Simulation summary

SrBePH (space group P3m1)
functional: r2SCAN meta-GGA
lowest optical phonon frequency at Γ (imaginary shown as negative): 190.6 cm-1